formula, system, method, remark, net growth per cycle of molybdenum at a deposition temperature of 100 °C [atoms/nm²], net growth per cycle of silicon at a deposition temperature of 100 °C [atoms/nm²]
Mo(PF3)6/SiH3CH3 thermal ALD process for MoSi2 on Si-terminated hexagonal MoSi2(10-11), "doses: 10 Pa for 2 s then 100 Pa for 10 s, with 5 s purges", a mean-field microkinetic model on rev-vdW-DF2 (worse than guessing on published processes), "this model missed its lab check; saturation is unsure, as dense layers rebuild the surface; no growth of MoSi2; that may be false, as this functional puts deposition too far uphill", 0.00, 0.00